When Ti_Al at the (111) CTB in aluminium (Fm-3m) is calculated with r2SCAN (VASP) (remark: this method missed its lab check; the reference site may not be converged; no larger than its uncertainty), the change in fault energy per 1% of sites, estimated for a dilute random solid solution is 5.0 mJ/m². We ran r2SCAN on vanadium replacing iridium at the intrinsic stacking fault on the (111) plane in iridium (Fm-3m) (remark: this method missed its lab check) and found that its change in fault energy per 1% of sites, estimated for a dilute random solid solution is -22.9 mJ/m².